- bare Al(111) surface, C atom (bonded to 2 C and O, and to Al of the surface) of intact adsorbed acetylacetone (enol), coverage 0.91 per nm²: RPBE ΔSCF on r2SCAN+rVV10 geometries (remark: not checked against measurements) core-level C 1s binding-energy shift (relative to C bonded to O and 2 C in gaseous Hacac, 1.31, 1.38 and 1.49 Å from its heavy neighbours, after adding the adsorbate-free surface's work function) -3.22 eV
- step from cyclo[C(CH2CH3)CCHCHCH]* and O* (initial state) to cyclo[C(CHCH3)CCHCHCH]* and OH* (final state) on the Ru(10-15) facet: rev-vdW-DF2 (remark: not checked against measurements) ΔE_r (each adsorbed species calculated separately) 0.06 eV
- isolated neutral Xe–Pt atom pair, lowest electronic state found, relative to the separate atoms: scalar-relativistic LDA (remark: not checked against measurements; lacks spin-orbit coupling, which matters here) interatomic potential at 2 Å 0.851 eV, interatomic potential at 2.2 Å -1.112 eV, interatomic potential at 2.4 Å -1.487 eV
- a-InGaZnO (In:Ga:Zn = 4:1:1), Ga atom (neighbours O at 1.79, 1.84, 1.85 and 1.92 Å; nearest metal In at 3.00 Å), defect-free, quenched sample 2: r2SCAN ΔSCF (remark: not checked against measurements; a learned potential made the glass) E_B(Ga 2p) − ⟨E_B(Ga 2p, defect-free film)⟩ -0.15 eV
- BCl2 + PH3 dissociation channel of the isolated BCl2(PH3) molecule: PBE0-D3(BJ)//ωB97X-D3(BJ) (remark: not checked against measurements) 0 K bond dissociation energy 1.02 eV
- isolated neutral F–Sb atom pair, lowest electronic state found, relative to the separate atoms: scalar-relativistic ωB97M-V (remark: not checked against measurements) interatomic potential at 1.1 Å 43.59 eV, interatomic potential at 1.2 Å 24.00 eV, interatomic potential at 1.3 Å 11.98 eV, interatomic potential at 1.4 Å 4.725 eV, interatomic potential at 1.5 Å 0.430 eV, interatomic potential at 1.6 Å -2.035 eV
- the aqueous conversion of [Ti(C2H3O2)(OH)3(H2O)] (distorted octahedral, singlet, ligand bound by 2 carboxyl O) to [Ti(C2H3O2)(OH)3] (trigonal bipyramidal, singlet, ligand bound by 2 carboxyl O), balanced by liquid water; ligand, in any protonation state: acetate: ωB97M-V/SMD//B3LYP-D4 with no outer waters (remark: not checked against measurements) standard-state Gibbs free energy change (25 °C) 5.8 kJ mol⁻¹
- amorphous In-Zn oxide (In:Zn = 1:3), O atom (bonded to 2 In and 2 Zn; 3.37 Å from the defect) at an O vacancy (charge 0; the missing O was bonded to 4 Zn; nearest metals Zn at 1.5 Å, Zn at 1.9 Å, Zn at 2.2 Å, Zn at 2.3 Å and Zn at 3.3 Å): LAK on r2SCAN geometries (remark: such values missed their lab check; a learned potential made the glass; includes a lasting rearrangement of the glass) NQCC C_Q for ¹⁷O -0.78 MHz